Calculations on C8H16Au2N8Pt in P-1 with r²SCAN+SOC yield a spin-splitting energy ΔE (VB) of 0.00 meV, an α (VB spin splitting) of 0.00 eV Å, a SOC-induced conduction-band spin splitting of 0.00 meV and a CB spin-splitting coefficient α of 0.00 eV Å.

With r²SCAN+SOC, we obtain for BaAg2SiTe2Se2 in C2 a spin-splitting energy ΔE (VB) of 4 meV, an α (VB spin splitting) of 0.12 eV Å, a SOC-induced conduction-band spin splitting of 3 meV and a CB spin-splitting coefficient α of 0.14 eV Å.

With r²SCAN+SOC, we obtain for C13H10BrNO2 in P-1, triclinic a spin-splitting energy ΔE (VB) of 0.00 meV, an α (VB spin splitting) of 0.00 eV Å, a SOC-induced conduction-band spin splitting of 0.00 meV and a CB spin-splitting coefficient α of 0.00 eV Å.

With r²SCAN+SOC, we obtain for the barium tungsten sulfide BaWS4 in I4_1/a, tetragonal a spin-splitting energy ΔE (VB) of 0.00 meV, an α (VB spin splitting) of 0.00 eV Å, a SOC-induced conduction-band spin splitting of 0.00 meV and a CB spin-splitting coefficient α of 0.00 eV Å.

Calculations on C18H14ClN3O3 in P-1, triclinic with r²SCAN+SOC yield a spin-splitting energy ΔE (VB) of 0.00 meV, an α (VB spin splitting) of 0.00 eV Å, a SOC-induced conduction-band spin splitting of 0.00 meV and a CB spin-splitting coefficient α of 0.00 eV Å.

With r²SCAN+SOC, we obtain for Rb3TaTe2S2 in Fmm2, orthorhombic a spin-splitting energy ΔE (VB) of 13 meV, an α (VB spin splitting) of 0.07 eV Å, a SOC-induced conduction-band spin splitting of 10 meV and a CB spin-splitting coefficient α of 0.24 eV Å.

With r²SCAN+SOC, we obtain for lanthanum yttrium sulfide in Pnma, orthorhombic a spin-splitting energy ΔE (VB) of 0.00 meV, an α (VB spin splitting) of 0.00 eV Å, a SOC-induced conduction-band spin splitting of 0.00 meV and a CB spin-splitting coefficient α of 0.00 eV Å.

Calculations on C7H24NNaO5S2 in P-1, triclinic with r²SCAN+SOC yield a spin-splitting energy ΔE (VB) of 0.00 meV, an α (VB spin splitting) of 0.00 eV Å, a SOC-induced conduction-band spin splitting of 0.00 meV and a CB spin-splitting coefficient α of 0.00 eV Å.

With r²SCAN+SOC, we obtain for the cesium rubidium lanthanum chloride CsRb2LaCl6 in R3, rhombohedral a spin-splitting energy ΔE (VB) of 29 meV and a SOC-induced conduction-band spin splitting of 4 meV.

With r²SCAN+SOC, we obtain for the calcium cadmium bismuth phosphide Ca2CdBiP in Cmc2_1, orthorhombic a spin-splitting energy ΔE (VB) of 35 meV, an α (VB spin splitting) of 0.90 eV Å, a SOC-induced conduction-band spin splitting of 18 meV and a CB spin-splitting coefficient α of 0.60 eV Å.

Calculations on Te6O11Br2 in Cmcm, orthorhombic with r²SCAN+SOC yield a spin-splitting energy ΔE (VB) of 0.00 meV, an α (VB spin splitting) of 0.00 eV Å, a SOC-induced conduction-band spin splitting of 0.00 meV and a CB spin-splitting coefficient α of 0.00 eV Å.

With r²SCAN+SOC, we obtain for the francium rubidium hydride FrRb2H3 in P-3m1, trigonal a spin-splitting energy ΔE (VB) of 0.00 meV, an α (VB spin splitting) of 0.00 eV Å, a SOC-induced conduction-band spin splitting of 0.00 meV and a CB spin-splitting coefficient α of 0.00 eV Å.